Calculated properties

Compound & System & Method & Remark & Result \\
\hline
slab model of the orthorhombic Pca21 HfO₂ (010) surface (free-standing, 6 cation layers) & polar c axis, -3% in-plane biaxial strain, unpassivated & r2SCAN+rVV10 & not checked against measurements & average Bader charge per cation in cation layer 1 from each surface, both sides averaged 2.58 e; average Bader charge per cation in cation layer 2 from each surface, both sides averaged 2.64 e; average Bader charge per cation in cation layer 3 from each surface, both sides averaged 2.65 e \\
slab model of the orthorhombic Pca21 Hf₀.₅Zr₀.₅O₂ (011) surface (free-standing, 12 cation layers) & 3 H₂O adsorbed per side and 1 H⁺ moved to the negative side from the positive side for every 37 Å², alternately stacked Hf and Zr planes, polar direction parallel to c & r2SCAN+rVV10 & not checked against measurements & average cation Bader charge in cation layer 1 (counted from the positive polar surface) 2.67 e; average cation Bader charge in cation layer 2 (counted from the positive polar surface) 2.68 e; average cation Bader charge in cation layer 3 (counted from the positive polar surface) 2.67 e; average cation Bader charge in cation layer 4 (counted from the positive polar surface) 2.67 e; average cation Bader charge in cation layer 5 (counted from the positive polar surface) 2.67 e; average cation Bader charge in cation layer 6 (counted from the positive polar surface) 2.67 e \\